Computed values

DFT-PBEsol predicts that Y-doped polar orthorhombic Hf0.5Zr0.5O2 (Pca2₁) with Y on 6.25% of cation sites and charge-compensating vacancies on 1.56% of O sites ((001) film, equibiaxial strain +1%, one SQS realization, cell contents Hf15Zr15Y2O63) (remark: not checked against measurements) has a mean static dielectric constant at fixed strain of 25.2, a clamped out-of-plane dielectric constant of the film (static) of 26.2, an average ion-clamped dielectric constant ε_∞ of 5.24, a low-frequency dielectric constant along [100], the long axis, at constant strain of 21.8, a low-frequency dielectric constant along [010], clamped cell of 27.6 and a low-frequency dielectric constant along [001], the polar axis, at constant strain of 26.2. DFT-PBEsol gives polar orthorhombic (Pca21) ZrO2 with Sc on 12.5% of the cation sites and Ta on 12.5% of the cation sites (stress-free, one quasi-random Zr24Sc4Ta4O64 cell) a mean static dielectric constant at fixed strain of 26.8, a low-frequency dielectric constant along [100], the long axis, at constant strain of 23.2, a low-frequency dielectric constant along [010], clamped cell of 29.4 and a low-frequency dielectric constant along [001], the polar axis, at constant strain of 27.6. DFT (LDA) predicts that polar orthorhombic Hf0.5Zr0.5O2 whose cation sites are 6.25% Al and 3.12% Si, with 1.56% of the O sites vacant to compensate (no applied stress, one SQS realization with cell contents Zr15Hf14Al2SiO63) has a mean static dielectric constant at fixed strain of 28.3, a low-frequency dielectric constant along [100], the long axis, at constant strain of 20.0, a low-frequency dielectric constant along [010], clamped cell of 27.1 and a low-frequency dielectric constant along [001], the polar axis, at constant strain of 37.9. DFT-r2SCAN predicts that lanthanum-doped tetragonal Hf0.5Zr0.5O2 (space group P42/nmc) with La on 6.25% of its cation sites and compensating vacancies on 1.56% of its O sites (no applied stress, one SQS realization with cell contents Hf15Zr15La2O63) (remark: the same calculation in r2SCAN+rVV10 missed its lab check; the tetragonal cell is distorted, and is tetragonal only on average) has a mean static dielectric constant at fixed strain of 49.9, a lowest principal static κ at fixed strain of 21.4, a middle eigenvalue of the static dielectric tensor at fixed strain of 44.4 and a greatest principal value of the static relative permittivity tensor at zero strain change of 84.0. DFT-HSE06 predicts that tetragonal P42/nmc HfO2 with Si and Ce substituting 6.25% and 6.25% of the cations, respectively (no applied stress, one SQS realization with cell contents Hf28Si2Ce2O64) (remark: the same calculation in r2SCAN+rVV10 missed its lab check; the tetragonal cell is distorted, and is tetragonal only on average; the cell is held, and may deform if free; linear only in small fields) has a mean static dielectric constant at fixed strain of 36.2, a lowest principal static κ at fixed strain of 19.0, a middle eigenvalue of the static dielectric tensor at fixed strain of 42.3 and a greatest principal value of the static relative permittivity tensor at zero strain change of 47.2. DFT-PBEsol predicts that polar orthorhombic (Pca21) HfO2 with Ce on 25% of the cation sites (stress-free, one quasi-random Hf24Ce8O64 cell) has a mean static dielectric constant at fixed strain of 28.6, a low-frequency dielectric constant along [100], the long axis, at constant strain of 24.4, a low-frequency dielectric constant along [010], clamped cell of 29.3 and a low-frequency dielectric constant along [001], the polar axis, at constant strain of 32.1. DFT-PBEsol gives perovskite SrHfO3 with 1 Mg for Hf and 2 Nb for Hf in 8 formula units (lowest arrangement found, stress-free, space group P-1, pseudocubic axes a ≤ b ≤ c, single domain at 0 K and fixed strain) (remark: the same calculation in r2SCAN+rVV10 missed its lab check) an average static dielectric constant of 38.3, an ε_s along a of 40.6, a b-axis static dielectric constant of 38.6 and a static dielectric constant along c of 35.7. r2SCAN+rVV10 gives monoclinic (P21/c) HfO2 with C on 12.5% of the cation sites (stress-free, one quasi-random Hf28C4O64 cell) a mean static dielectric constant at fixed strain of 15.9, a lowest principal static κ at fixed strain of 14.0, a middle eigenvalue of the static dielectric tensor at fixed strain of 16.1 and a greatest principal value of the static relative permittivity tensor at zero strain change of 17.7. r2SCAN+rVV10 with PBEsol's Born charges and ε∞ predicts that a rutile-based superlattice of TiO2 and GeO2 layered parallel to the (100) plane (1 and 1 cation planes in turn, stress-free, space group Cmmm, the ideal rutile cell's axes, single domain at 0 K and fixed strain) (remark: this method missed its lab check; undoped rutile TiO2 comes out much too soft) has an average static dielectric constant of 52.5, a cross-plane static dielectric constant κ of 28.8, an ε_s along a of 28.8, a b-axis static dielectric constant of 28.8 and a static dielectric constant along c of 99.8. DFT (LDA) predicts that polar Pca2₁ orthorhombic ZrO2 ((011) epitaxial film, in-plane biaxial strain +2%) (remark: not checked against measurements) has a mean static dielectric constant at fixed strain of 26.6, a clamped out-of-plane dielectric constant of the film (static) of 27.9, an average ion-clamped dielectric constant ε_∞ of 5.50, a low-frequency dielectric constant along [100], the long axis, at constant strain of 22.9, a low-frequency dielectric constant along [010], clamped cell of 28.5 and a low-frequency dielectric constant along [001], the polar axis, at constant strain of 28.4. DFT-PBEsol gives polar orthorhombic Hf0.75Zr0.25O2 (S.G. 29, Pca21), 4.69% O site vacancies, uncompensated (no applied stress, one SQS realization with cell contents Hf24Zr8O61) (remark: not checked against measurements) a mean static dielectric constant at fixed strain of 24.1, an average ion-clamped dielectric constant ε_∞ of 6.08, a low-frequency dielectric constant along [100], the long axis, at constant strain of 21.0, a low-frequency dielectric constant along [010], clamped cell of 26.2 and a low-frequency dielectric constant along [001], the polar axis, at constant strain of 25.1. r2SCAN+rVV10 predicts that tetragonal P42/nmc ZrO2 with Y and Ta substituting 6.25% and 6.25% of the cations, respectively (no applied stress, one SQS realization with cell contents Zr28Y2Ta2O64) (remark: this method missed its lab check) has a mean static dielectric constant at fixed strain of 47.1, a lowest principal static κ at fixed strain of 20.5, a middle eigenvalue of the static dielectric tensor at fixed strain of 54.6 and a greatest principal value of the static relative permittivity tensor at zero strain change of 66.1.